According to HISS, a silicon dangling bond with three silicon back bonds near the interface of HfO2 on SiO2/Si(001) (0.6 Å into the Si from interface 4, the lower (001) face of Si against SiO2, total charge 0, reaction: Si• + H2O → Si-OH + H) (remark: one path at one site in one model; the released atom ends up bonded, not free; not checked against measurements) has a formation energy of the initial state from the neutral dangling bond and gas-phase H2O of 0.11 eV, a relative energy of the transition state (zero: separated neutral dangling bond and H2O gas molecule) of 1.47 eV and a formation energy of the final state from the neutral dangling bond and gas-phase H2O of 0.44 eV.